DFT results

| crystal | space group | case | functional | surface energy [J m⁻²] |
|---|---|---|---|---|
| geikielite (magnesium titanate) | R-3 | (11-20) facet, 10.2 Å thin film | PET-OMAD-S (machine-learned potential) | 1.41 |